{"formula": "tetragonal BiOF(001)/orthorhombic GeAsSe(001)", "xc": "r2SCAN+rVV10 with HSE06 band edges", "remark": "this method missed its lab check", "conduction-band offset (BiOF minus GeAsSe) [eV]": 0.63}
{"formula": "cubic PbSe(110)/cubic ZnS(110)", "xc": "r2SCAN+rVV10 with HSE06 band edges", "remark": "this method missed its lab check", "conduction-band offset (PbSe minus ZnS) [eV]": -2.01}